Computed values

We ran PBEsol on CoPdGe2Si2 in R3m and found that its calculated band gap is 0.00 eV. When AgAl2LiSe4 in I-4, no. 82 is calculated with HSE06, the calculated band gap is 3.15 eV. When orthorhombic LaYO3 in Pnma is calculated with PBEsol, the calculated band gap is 4.42 eV. When Hg2O3Zn(100) surface in Cmc2_1, no. 36 (10.5 Å film) is calculated with HSE06, the calculated band gap is 1.45 eV. We ran LDA+U on barium manganese fluoride(010) surface in Cmc2_1, no. 36 (22.6 Å film) (remark: not the ground state) and found that its calculated band gap is 2.96 eV. We ran HSE06 on Ga2Pd2PtRh(110) surface in Pmc2_1, no. 26 (10.8 Å film) and found that its calculated band gap is 0.00 eV. We ran mBEEF on Hf2NiZr in P4/mmm, no. 123 and found that its calculated band gap is 0.00 eV. We ran r²SCAN+SOC on Al5BaZn2 in Immm, no. 71 and found that its calculated band gap is 0.00 eV.